{"formula": "the gas-phase insertion CuCl + SiCl2 → Cu(SiCl3)", "xc": "ωB97X-D3(BJ)", "reaction entropy ΔSr (298 K, 1 bar) [J/(mol K)]": -158.7, "reaction zero-point energy change ΔE_ZPE [kJ/mol]": 6.2}
{"formula": "Ru at the Σ3 (112)[1-10] symmetric tilt grain boundary in fcc Cu", "case": "substituting for Cu, 3.19 solute atoms per nm²", "xc": "r²SCAN + Landauer transport", "remark": "this method missed its lab check on pure metals' clean boundaries; may not be converged", "impurity-induced excess boundary resistance (resistance × area) [fΩ m²]": 0.476, "resistance-area product [fΩ m²]": 0.581, "mean electron reflection probability [%]": 39.5, "areal Landauer conductance [×10¹⁵ S/m²]": 0.6809}
{"formula": "wurtzite GaN", "sg": "P63mc", "case": "Na on Ga's site, charge -1, spin 1/2, about Cs symmetry, nucleus: N with 3 Ga at 1.94 to 1.95 Å and 1 Na at 2.26 Å, with the most spin", "xc": "r²SCAN on HSE06 geometries", "remark": "in a test radical the isotropic part was over 25% off the all-electron value", "isotropic ¹⁴N hfcc [MHz]": 46.8, "¹⁴N dipolar HFCC A_dip (A∥ = A_iso + 2A_dip) [MHz]": 33.3}
{"formula": "unimolecular decomposition MoClBr2⁻ → Cl + MoBr2⁻ in vacuum", "xc": "ωB97M-V//ωB97X-D3(BJ)", "remark": "not checked against measurements", "E_diss at 0 K [eV]": 3.99}
{"formula": "aqueous-phase [Sn(HO2)2(OH)2(H2O)2]", "case": "octahedral, singlet, ligand bound by 2 O, protonated at O ×2; ligand, in any protonation state: peroxide", "xc": "B3LYP-D4/C-PCM with no outer waters", "Sn–O(ligand) distance [Å]": 2.092, "tin–hydroxide bond length [Å]": 2.010, "length of the shortest Sn–OH₂ bond [Å]": 2.261, "longest Sn–OH2 bond length [Å]": 2.274}
{"formula": "hydroxylated anatase TiO2(001), with 4.7 terminal OH per nm²", "case": "surface O atom (bonded to Ti, and to Ti of the adsorbate; 0.2 Å below the adsorbate-free surface's top heavy atom) beside the adsorbed product of the step O-H* + Ti(OiPr)4 → O-Ti(OiPr)3* + iPrOH, coverage 0.78 per nm²", "xc": "PBEsol ΔSCF on r²SCAN+rVV10 geometries", "remark": "its lab check passed, but had no case like this; the real surface's full reconstruction is left out; the product may have lower forms", "O 1s XPS binding energy referred to the vacuum level of the surface before adsorption and calibrated to a single measured peak [eV]": 535.33, "ΔBE(O 1s) vs. the substrate peak [eV]": -0.35}
{"formula": "gaseous Ag(dmamp)", "case": "dmamp: 1-dimethylamino-2-methyl-2-propoxo", "xc": "ωB97M-V//PBE0-D3(BJ)", "ground-state spin multiplicity": 1}
{"formula": "dissociative (e,2e) ionization of gas-phase Ni(CO)4 to CO⁺ and neutral Ni(CO)3", "xc": "CCSD(T)//ωB97X-D3(BJ)", "remark": "not checked against measurements", "thermochemical reaction threshold ΔE(0 K) [eV]": 15.30}
{"formula": "rhombohedral YOF", "case": "arsenic in an interstitial position (As_i)", "xc": "r²SCAN", "remark": "the guest may have taken a host atom's site", "dNN(As–O) at q = +5 [Å]": 1.69, "dNN(As–O) at q = +3 [Å]": 1.81, "dNN(As–Y) at q = -3 [Å]": 2.52}
{"formula": "gas-phase reaction CuCl2 → CuCl + Cl", "xc": "PBE0-D3(BJ)", "Cu-Cl bond distance to the departing ligand in the reactant complex [Å]": 2.043, "Wiberg-Mayer bond order to the leaving group (total)": 0.69, "relaxed force constant of the cleaved bond, before cleavage [N/m]": 266, "total Bader charge of the departing ligand in the reactant complex [e]": -0.47, "non-ZPE-corrected dissociation energy to fragments in their unrelaxed geometries [kJ/mol]": 269}
{"formula": "K2Au3", "sg": "Immm", "case": "r²SCAN geometry, a < b < c setting", "xc": "PBEsol + Boltzmann transport with a constant relaxation time", "remark": "the same calculation in r2SCAN missed its lab check on Hall coefficients for a constant mean free path; a component's sign depends on the scattering that is assumed; so anisotropic that a polycrystal's value can lie far from the mean", "ordinary Hall coefficient for B ∥ a and ωcτ ≪ 1 at 295 K (RH < 0 for electrons) [×10⁻¹⁰ m³/C]": -3.58, "normal Hall coefficient at 295 K (low field along b, negative for n-type conduction) [×10⁻¹⁰ m³/C]": -4.63, "low-field ordinary Hall coefficient RH at 295 K for B ∥ c [×10⁻¹⁰ m³/C]": 0.120, "ordinary Hall effect (OHE) coefficient averaged over orientations at 295 K (weak field, negative for electrons) [×10⁻¹⁰ m³/C]": -2.70}
{"formula": "formation of [Ni(C3H3NS)(H2O)5]²⁺ from [Ni(H2O)6]²⁺ and C3H3NS in aqueous solution with release of H2O", "case": "ligand, in any protonation state: thiazole", "xc": "ωB97M-V/SMD//B3LYP-D4 with no outer waters", "remark": "this method missed its lab check; the method's mean absolute error on like measurements is 8.1 log units", "lg K for complex formation at 25 °C": 2.6, "ΔrG⦵(25 °C) [kJ/mol]": -14.7}
{"formula": "low-density amorphous InGaZnO4 (4.75 g/cm³)", "case": "O atom (neighbours Ga at 1.94 Å (which has 3 O), Zn at 2.10 Å (4 O), In at 2.22 Å (4 O), In at 2.35 Å (5 O); H at 1.90 Å; 1.9 Å from the defect) at an O vacancy holding two H (charge +1; as two H on metals; the missing O was bonded to 2 In and 1 Ga; nearest metals Ga at 1.7 Å, In at 2.0 Å, In at 2.4 Å, Ga at 3.3 Å and Zn at 3.9 Å)", "xc": "r²SCAN", "remark": "a learned potential made the glass; the structure isn't a minimum in HSE06; this form is never the stable one in HSE06", "one-third of the trace of the ¹⁷O hyperfine tensor [MHz]": -88.0, "smallest-magnitude principal value of the ¹⁷O hyperfine tensor [MHz]": -54.0, "intermediate-magnitude principal value of the ¹⁷O hyperfine tensor [MHz]": -55.0, "largest-magnitude principal value of the ¹⁷O hyperfine tensor [MHz]": -157}
{"formula": "second transition state in the aqueous cleavage of the Si-Si bond of SiH(OH)2-SiH3 (a cluster model of silicon) by HF", "case": "3 further explicit waters, etchant at 1 mol/L, associative path; at this point: Si-Si breaks and 3 H transfers", "xc": "ωB97M-V/SMD//B3LYP-D4", "WBI(Si–Si_leaving)": 0.19, "q_IAO(central Si) [e]": 1.68, "leaving Si atom charge (IAO) [e]": -0.28}
{"formula": "a free-standing (111) film of 5 cation layers cut from polar orthorhombic (Pca21) HfO2", "case": "polar axis c, with 1 H2O taken up on each face and 1 × (H⁺ taken off on the positive face and H⁺ added on the negative face) per 45 Å² cell", "xc": "one-shot HSE06 on r²SCAN+rVV10 orbitals and geometries", "remark": "not checked against measurements; sensitive to the arrangement of H", "IE shift vs. bare film (from bulk Ev, avg. of both faces) [eV]": -0.69}
{"formula": "non-crystalline HfSiO4", "case": "one N2 molecule, most stable site in a single supercell, center 2.59 Å from the nearest unperturbed host atom, shortest guest–host distance d(N–O) = 2.65 Å", "xc": "PBE0-D3(BJ) on r²SCAN+rVV10 geometries", "remark": "not checked against measurements; a learned potential made the glass", "gas insertion energy E_ins (w.r.t. the free gas, negative for binding) [eV]": 0.01}
{"formula": "gas-phase abstraction Ta((CH3)3CN)(N(CH3)2)3 + H → Ta((CH3)3CN)(CH3NCH2)(N(CH3)2)2 + H2", "xc": "PW6B95-D3(BJ)//ωB97X-D3(BJ)", "remark": "the same calculation in ωB97M-V missed its lab check on transition metals' reaction enthalpies", "ΔH_rxn at 298 K [kJ/mol]": -63.7}
{"formula": "gaseous Si(SiH3)F3", "case": "name: trifluoro(silyl)silane", "xc": "binary-encounter-Bethe (BEB) theory on Hartree-Fock orbitals with an ωB97M-V threshold", "remark": "not checked against measurements", "total electron ionization cross section at 100 eV [Å²]": 8.58, "total electron ionization cross section at 200 eV [Å²]": 7.31, "total electron ionization cross section at 500 eV [Å²]": 4.57, "total electron ionization cross section at 1000 eV [Å²]": 2.85}
{"formula": "the gas-phase reaction Ir(allyl)(CO)3 → Ir(CO)3 + allyl", "xc": "ωB97M-V//PBE0-D3(BJ)", "remark": "not checked against measurements", "bond dissociation energy at 298 K (as an enthalpy) [kJ/mol]": 273.9, "Gibbs free energy change of the reaction at 298 K and 1 bar [kJ/mol]": 216, "Gibbs free energy change of the reaction at 500 K and 1 bar [kJ/mol]": 175, "Gibbs free energy change of the reaction at 700 K and 1 bar [kJ/mol]": 134}
{"formula": "NiAl", "sg": "Pm-3m", "case": "substitutional tantalum on the nickel site (Ta_Ni), chemical-potential range limited by precipitation of the pure elements or by vacancies forming spontaneously, without other compounds as competing phases", "xc": "optB86b-vdW on r²SCAN geometries", "remark": "not checked against measurements", "E_sol(Ta), Ni-rich, μ_Ta = E_bulk(Ta) [eV]": 2.88, "E_sol(Ta), Al-rich, μ_Ta = E_bulk(Ta) [eV]": 1.81}
{"formula": "the fcc Ir(111) / 7 atomic planes of N-terminated rock-salt TaN(111) / fcc Ir(111) junction", "case": "listed from the bottom up, matched at 4:3:4 surface cells, strained by up to 0.7%, each crystal's close-packed rows turned from the last one's by 30° then 30°, the two leads twinned", "xc": "r²SCAN", "remark": "an idealized interface; a lower structure may exist", "net Bader charge of the lower Ir normalized to interface area [e/nm²]": 1.1, "TaN net Bader charge per unit interface area [e/nm²]": -2.2, "net sheet charge density of the upper Ir (Bader partitioning) [e/nm²]": 1.1}
{"formula": "process e⁻ + Ir(CO)(NO) → Ir(NO)⁻ + CO (DEA, gas phase)", "xc": "r²SCAN-D4//ωB97X-D3(BJ)", "remark": "not checked against measurements", "thermochemical reaction threshold ΔE(0 K) [eV]": 1.37}
{"formula": "bare TiN(100)", "case": "1,2-ethanedithiol adsorbed, 1.16 nm² cell", "xc": "rev-vdW-DF2//r²SCAN+rVV10", "remark": "not checked against measurements; its electronic state is in doubt", "adsorption energy for molecular (undissociated) adsorption, negative if favorable [eV]": -1.10}
{"formula": "clean Ru(0001) surface", "case": "N atom (in C8H20N2Si; bonded to H, C and Si) of reacted SiH2(NHtBu)2 (split into C8H21N2Si (on Ru) and H (on Ru)), coverage 0.63 × 10¹⁴ cm⁻²", "xc": "PBEsol ΔSCF on r²SCAN+rVV10 geometries", "remark": "not checked against measurements; other products may be lower", "core-level N 1s binding-energy shift (relative to N bonded to H, C and Si in gaseous SiH2(NHtBu)2, after adding the adsorbate-free surface's work function) [eV]": -0.56}